Calculated properties

PtPd3Cu3 (space group R-3), (10-11) facet, 11.0 Å film / r2SCAN meta-GGA / average nearest-neighbor distance ⟨dNN⟩ 2.547 Å / film thickness (nucleus to nucleus) 10.27 Å / minimum distance between any two atoms 2.518 Å
CoCuInBi (space group Pmc2_1), (110) facet, 6.4 Å film / DFT (PBEsol) / average nearest-neighbor distance ⟨dNN⟩ 2.499 Å / film thickness (nucleus to nucleus) 5.646 Å / minimum distance between any two atoms 2.261 Å
Co2AgAl (space group P3m1), (11-20) facet, 8.1 Å film / r2SCAN meta-GGA / average nearest-neighbor distance ⟨dNN⟩ 2.447 Å / film thickness (nucleus to nucleus) 7.295 Å / minimum distance between any two atoms 2.314 Å
BaZn2Al (space group R3m), (11-20) facet, 6.5 Å film / r2SCAN meta-GGA / average nearest-neighbor distance ⟨dNN⟩ 2.782 Å / film thickness (nucleus to nucleus) 5.072 Å / minimum distance between any two atoms 2.547 Å
BaHgAsF (space group P4/nmm), (100) surface, 6.7 Å film / r2SCAN meta-GGA / average nearest-neighbor distance ⟨dNN⟩ 2.620 Å / film thickness (nucleus to nucleus) 5.179 Å / minimum distance between any two atoms 2.557 Å
SrSbAsO6 (space group P312), (11-20) facet, 7.7 Å film / HSE06 hybrid DFT / average nearest-neighbor distance ⟨dNN⟩ 1.876 Å / film thickness (nucleus to nucleus) 7.125 Å / minimum distance between any two atoms 1.645 Å
Mg2NF (space group I41/amd), (001) surface, 5.0 Å film / r2SCAN meta-GGA / average nearest-neighbor distance ⟨dNN⟩ 2.090 Å / film thickness (nucleus to nucleus) 3.127 Å / minimum distance between any two atoms 2.082 Å
Ag4Zn3 (space group I4/mmm), (100) surface, 4.6 Å film / DFT (PBEsol) / average nearest-neighbor distance ⟨dNN⟩ 2.641 Å / film thickness (nucleus to nucleus) 3.214 Å / minimum distance between any two atoms 2.575 Å
Nb6VPd (space group I4/mmm), (100) facet, 9.1 Å film / r2SCAN meta-GGA / average nearest-neighbor distance ⟨dNN⟩ 2.694 Å / film thickness (nucleus to nucleus) 6.809 Å / minimum distance between any two atoms 2.641 Å
IrPtGe2 (space group P2_1/m), (010) facet, 5.5 Å film / r2SCAN meta-GGA / average nearest-neighbor distance ⟨dNN⟩ 2.445 Å / film thickness (nucleus to nucleus) 3.755 Å / minimum distance between any two atoms 2.401 Å
YZrPSe (space group R3m), (11-20) facet, 5.7 Å film / r2SCAN meta-GGA / average nearest-neighbor distance ⟨dNN⟩ 2.609 Å / film thickness (nucleus to nucleus) 4.086 Å / minimum distance between any two atoms 2.493 Å
RuCo2PtAl4 (space group R-3m), (11-20) facet, 8.3 Å film / DFT (PBEsol) / average nearest-neighbor distance ⟨dNN⟩ 2.471 Å / film thickness (nucleus to nucleus) 6.453 Å / minimum distance between any two atoms 2.401 Å
PdNiGeSi (space group Pmc21), (010) surface, 17.8 Å film / r2SCAN meta-GGA / average nearest-neighbor distance ⟨dNN⟩ 2.359 Å / film thickness (nucleus to nucleus) 16.71 Å / minimum distance between any two atoms 2.295 Å
SnSb3 (space group R-3m), (0001) facet, 11.0 Å film / r2SCAN meta-GGA / average nearest-neighbor distance ⟨dNN⟩ 2.883 Å / film thickness (nucleus to nucleus) 9.411 Å / minimum distance between any two atoms 2.848 Å
TaMoReSe6 (space group Cm), isolated sheet, 3 layers / HSE06+D3 / average nearest-neighbor distance ⟨dNN⟩ 2.507 Å / vertical height h between the lowest and highest atoms 16.57 Å / mean interlayer d-spacing 6.605 Å
NiIn2 (space group Fddd), (010) facet, 9.4 Å film / r2SCAN meta-GGA / average nearest-neighbor distance ⟨dNN⟩ 2.589 Å / film thickness (nucleus to nucleus) 8.619 Å / minimum distance between any two atoms 2.534 Å